Computed values

Fe-Co compound Fe3Co (Cmmm, #65), (010) slab, slab thickness = 6.0 Å by DFT (PBE) -> surface energy 2.35 J/m2
zirconium titanium nitride (ZrTi2N3) (P-3m1, #164), (10-10) slab, slab thickness = 5.3 Å by WC (remark: doubtful: it includes the strain energy of another functional's geometry) -> surface energy 2.90 J/m2
strontium zirconium titanium oxide (Sr2ZrTiO6) (I4/m, #87), (100) slab, slab thickness = 8.5 Å by DFT (r2SCAN) -> surface energy 1.23 J/m2
silver tantalum oxide (AgTaO3) (R-3c, #167), (11-20) slab, slab thickness = 10.9 Å by DFT (r2SCAN) (remark: doubtful: it includes the strain energy of another functional's geometry) -> surface energy 0.97 J/m2
Ba1 Br1 Cl1(100) surface (P4/nmm, #129), slab thickness = 4.9 Å by DFT (PBEsol) (remark: doubtful: it includes the strain energy of another functional's geometry) -> surface energy 0.20 J/m2
pyrite-type PdSe2(010) surface, slab thickness = 12.5 Å by DFT (LDA) -> surface energy 0.45 J/m2
Ca2 Cl2 Cu1 O2(100) surface (I4/mmm, #139), slab thickness = 7.6 Å by AM05 (remark: doubtful: it includes the strain energy of another functional's geometry) -> surface energy 0.75 J/m2
C49 TiSi2(001) surface (Cmcm, #63), slab thickness = 5.3 Å by DFT (PBE) (remark: doubtful: it includes the strain energy of another functional's geometry) -> surface energy 1.74 J/m2
rock-salt CaSe(001) surface, slab thickness = 8.8 Å by DFT (PBE) (remark: doubtful: it includes the strain energy of another functional's geometry) -> surface energy 0.37 J/m2
Li-Sn compound Li2Sn5 (P4/mbm, #127), (100) slab, slab thickness = 5.1 Å by DFT (r2SCAN) (remark: doubtful: it includes the strain energy of another functional's geometry) -> surface energy 0.46 J/m2
scandium indium nitride (Sc5InN6) (C2/m, #12), (100) slab, slab thickness = 9.6 Å by TPSS (remark: doubtful: it includes the strain energy of another functional's geometry) -> surface energy 2.75 J/m2
Ag4 C1 Ge1 S6(010) surface (Cm, #8), slab thickness = 17.7 Å by DFT (PBE) -> surface energy 0.06 J/m2
ordered Sc0.6In0.4N(110) surface (I4/mmm, #139), slab thickness = 9.1 Å by DFT (PBEsol) -> surface energy 1.08 J/m2
Fe-Co-Pd-Ni compound Fe3CoPdNi (Amm2, #38), (010) slab, slab thickness = 5.5 Å by EAM (force field) -> surface energy 1.72 J/m2
As1 Ga1 In1 Sb1(11-20) surface (R3m, #160), slab thickness = 8.8 Å by LAK (remark: doubtful: it includes the strain energy of another functional's geometry) -> surface energy 0.54 J/m2
β-NbNO(010) surface, slab thickness = 5.0 Å by SevenNet-l3i5 (machine-learned potential) -> surface energy 2.06 J/m2
C1 Ge2 Si1(11-20) surface (R3m, #160), slab thickness = 3.5 Å by DFT (LDA) -> surface energy 0.87 J/m2
1T-IrTe2(10-10) surface, slab thickness = 13.6 Å by optB88-vdW -> surface energy 0.90 J/m2
ordered AlAs0.8Sb0.2(11-20) surface (R3m, #160), slab thickness = 8.2 Å by DFT (LDA) (remark: doubtful: it includes the strain energy of another functional's geometry) -> surface energy 0.80 J/m2
Ti-Mo-Al compound TiMoAl6 (C2/m, #12), (010) slab, slab thickness = 7.6 Å by EAM (force field) -> surface energy 1.08 J/m2
thallium bismuth sulfide (TlBiS2) (R-3m, #166), (11-20) slab, slab thickness = 4.1 Å by DFT (PBE) (remark: doubtful: it includes the strain energy of another functional's geometry) -> surface energy 0.16 J/m2
Ge1 Hg1 Sb2(11-20) surface (R3m, #160), slab thickness = 4.5 Å by MACE-MPA-0 (machine-learned potential) -> surface energy 0.19 J/m2
PdNi5 (C2/m), (100) surface, 15.1 Å film by MEAM (force field) -> surface energy 1.90 J/m2
dhcp Ag(0001) surface, slab thickness = 4.7 Å by PET-OMat-S (machine-learned potential) -> surface energy 0.70 J/m2; vs experiment: Ag (Fm-3m): mean surface energy = 1.12 J/m² (polycrystal)
δ-Al3Ni2(0001) surface (P-3m1, #164), slab thickness = 14.7 Å by EAM (force field) -> surface energy 1.36 J/m2
rhenium antimonide (ReSb4) (P-1, #2), (010) slab, slab thickness = 6.5 Å by DFT (PBEsol) -> surface energy 0.56 J/m2
VW (Cmmm), (010) surface, 11.0 Å film by DFT (PBEsol) -> surface energy 3.18 J/m2
Mg-Zn compound Mg2Zn (C2/m, #12), (001) slab, slab thickness = 14.2 Å by DFT (LDA) (remark: doubtful: it includes the strain energy of another functional's geometry) -> surface energy 0.94 J/m2
nickel indium antimonide (Ni2InSb) (Pmn2_1, #31), (100) slab, slab thickness = 7.7 Å by DFT (r2SCAN) (remark: doubtful: it includes the strain energy of another functional's geometry) -> surface energy 1.12 J/m2
chalcopyrite ZnSnSb2(110) surface, slab thickness = 6.7 Å by PBE+D3 (remark: doubtful: it includes the strain energy of another functional's geometry) -> surface energy 0.63 J/m2
SrZrO3 (Pnma), (100) surface, 5.8 Å film by DFT (PBEsol) -> surface energy 1.13 J/m2
Cu2Al3 (P-3m1), (10-10) surface, 7.2 Å film by PBE+D3(BJ) (remark: doubtful: it includes the strain energy of another functional's geometry) -> surface energy 1.90 J/m2